DFT results

formula & system & theory & remark & result \\
\hline
clean (110) face of GaSb & reaction PH3(g) → PH2* + H* (dissociative adsorption; PH2 goes to the Ga atom and H to the Sb atom) at two bonded surface atoms (bare Ga and bare Sb), 1.58 nm² simulation cell & HSE06-D3(BJ)//r²SCAN+rVV10 & r2SCAN+rVV10 missed its lab check on barriers & surface reaction barrier from the adsorbed reactant, E_act 1.53 eV; E_TS − E(separated reactants) 0.57 eV; activation energy of the reverse reaction 0.73 eV \\
hydroxylated α-cristobalite SiO2(101) (single silanols, 4.9 OH/nm²) & reaction O-H* + BCl3 + H2O → O-BCl2* + HCl + H2O (first ligand exchange), computational cell spanning 1.63 nm^2 & RPBE//r²SCAN+rVV10 & r2SCAN+rVV10 missed its lab check on barriers & energy barrier from an intermediate 0.28 eV; barrier height measured from the separated reactants -0.03 eV; reverse barrier, transition-state energy minus that of an intermediate 0.51 eV; overall kinetic barrier (largest E_later − E_earlier over all pairs of states, counting desorption) 0.28 eV \\
bare Ge(111), with adatoms and rest atoms (2×2) & etch step CH3Cl(g) → CH3 (on 1 Ge) + Cl (on 1 Ge) (CH3Cl breaking its C-Cl bond), 1.66 nm² cell & r²SCAN+rVV10 & not checked against measurements & E(TS) − E(adsorbed reactants) 0.70 eV; energy of the transition state with respect to the infinitely separated reactants 0.34 eV; reverse barrier height 2.42 eV; overall activation energy (maximum energy increase from any state to any subsequent state) 0.70 eV \\
hydroxylated bixbyite Y2O3(111) facet with bridging OH groups at a density of 3.1 per square nanometre & reaction OH* + N2H4 → NHNH2* + H2O (surface group's replacement), computational cell spanning 1.94 nm^2 & HSE06-D3(BJ)//r²SCAN+rVV10 & not checked against measurements; a higher saddle may lie on the way; the saddle covers only part of the step; the saddle may be that of another motion & E(TS) − E(adsorbed reactants) 0.87 eV; barrier height measured from the separated reactants -0.43 eV; reverse barrier, transition-state energy minus that of an intermediate 0.47 eV; overall kinetic barrier (largest E_later − E_earlier over all pairs of states, counting desorption) 1.58 eV \\
otherwise clean Si (001)-2×1 surface with −1.5% in-plane lattice strain & reaction SiH2Cl* → SiH2* + Cl* (decomposition of an adsorbed fragment; the group's Cl moves to a surface Si atom that is three or more bonds from its site, and its Si atom bonds to a surface Si atom that is two bonds from its site) at the two atoms of one dimer (Si-SiH2Cl and Si-Cl), 2.29 nm² simulation cell & HSE06-D3(BJ)//r²SCAN+rVV10 & r2SCAN+rVV10 missed its lab check on barriers; a state with two lone dangling bonds may have a lower, spin-polarized form; the reference surface relaxed to a lower form & energy barrier 0.45 eV; activation energy of the reverse reaction 0.91 eV \\
adsorbate-free InAs(110) & reaction InMe3 → InMe2* + Me* (dissociative adsorption), 1.57 nm² simulation cell & r²SCAN+rVV10 & this method missed its lab check on barriers; a lower path may exist; no saddle was found; the barrier from the intact adsorbed state is unknown & E_act, measured from the start of the reaction coordinate 0.00 eV \\
hydroxylated α-Al2O3(0001), with 15.3 bridging OH per nm² & reaction O-H* + (O)2Ta(NMe2)3* → (O)3Ta(NMe2)2* + HNMe2 (later ligand exchange; following O-H* + Ta(NMe2)5 → O-Ta(NMe2)4* + HNMe2 and then O-H* + O-Ta(NMe2)4* → (O)2Ta(NMe2)3* + HNMe2; the grafted Ta is bonded to two O and one OH of the surface), 1.37 nm² cell & r²SCAN+rVV10 & this method missed its lab check on barriers & energy barrier 0.40 eV; reverse activation energy relative to the adsorbed products 0.00 eV \\
fluorinated (-111)-oriented slab of monoclinic HfO2 with 18.3 × 10¹⁴ fluorine atoms per cm² & ligand transfer F* + Al(CH3)3 → CH3* + AlF(CH3)2, which hands CH3 to a top Hf atom (originally bonded to 5 F and 3 O; already with 2 CH3 in place of as many F), in-plane supercell area: 1.31 nm2 & r²SCAN+rVV10 & this method missed its lab check on barriers; a higher saddle may lie on the way; a surface atom is also pulled from its site; the barrier may be largely the molecule's release from another site; the saddle covers only part of the step; the starting surface has a lower form; the surface is metastable, as it has a lower form & forward activation barrier starting from the adsorbed reactant 0.75 eV; E_TS − E_separated reactants -0.09 eV; reverse activation energy from the adsorbed products 1.15 eV; overall barrier height with desorption, max(E_j − E_i) for state j after state i 2.28 eV \\
β-Si3N4(0001) with a mixed termination of 6.0 NH2 nm⁻² and 6.0 NH nm⁻² & etch step (*N)2(*NH)Si(CH3) + HCl(g) → (*N)2(*NH)SiCl + CH4(g) (HCl replacing CH3), lateral cell size: 1.50 nm² & r²SCAN+rVV10 & this method missed its lab check on barriers; a higher saddle may lie on the way; a proton is already shared or passed in the adsorbed state; the saddle may be that of another motion & E(TS) − E(adsorbed reactants) 1.99 eV; overall barrier height (greatest energy of any state above any preceding one, desorption steps included) 1.99 eV \\
otherwise H-covered diamond(001)-2×1 & reaction SiH3* → SiH2* + H* (decomposition of an adsorbed fragment; the group's H moves to a surface C atom that is bonded to its site) at the two atoms of one dimer (C-SiH3 and bare C), 1.01 nm² cell & rev-vdW-DF2//r²SCAN+rVV10 & r2SCAN+rVV10 missed its lab check on barriers & energy barrier 0.82 eV; activation energy of the reverse reaction 1.45 eV \\
SiO2 glass with six Si atoms per OH group (represented by Si36O75H6) & reaction Si-OH + CH3OH → Si-OCH3 + H2O of one molecule with one Si-OH bond, at a representative 1.61 Å Si–O bond, with the attacked Si coordinated by 4 O, and the leaving O by 1 H and 1 Si at 123° to that bond & r²SCAN on r²SCAN+rVV10 geometries & barely checked against measurements; the glass is a bond-switching model; other bonds change too; probably about 0.2 eV too low, to judge by coupled cluster on molecules; includes the molecule's move from another atom, where it may react more easily & E_TS − E(lowest state of the molecule beside the bond) 1.73 eV \\
(10-10) face of AlN with one F adsorbed on each topmost Al site and one H on each topmost N site & etch step *Al + *NH2 + HF(g) → *Al-F + NH3(g) (HF turning NH2 into NH3; once the site has reacted with 1 HF), lateral cell size: 0.93 nm² & rev-vdW-DF2//r²SCAN+rVV10 & not checked against measurements; a higher saddle may lie on the way; the saddle covers only a later part of the step & E(TS) − E(adsorbed reactants) 0.03 eV; energy of the transition state with respect to the infinitely separated reactants -0.46 eV; overall barrier height (greatest energy of any state above any preceding one, desorption steps included) 1.15 eV \\
clean Si0.5Ge0.5(100) p(2×2) with asymmetric dimers & etch step CHF3(g) → CHF2 (on 1 Ge) + F (on 1 Si) (CHF3 breaking its C-F bond), lateral cell size: 1.22 nm² & HSE06-D3(BJ)//r²SCAN+rVV10 & not checked against measurements; one random arrangement of the alloy & E(TS) − E(adsorbed reactants) 0.80 eV; energy of the transition state with respect to the infinitely separated reactants 0.58 eV; reverse barrier height 2.60 eV; overall activation energy (maximum energy increase from any state to any subsequent state) 0.80 eV \\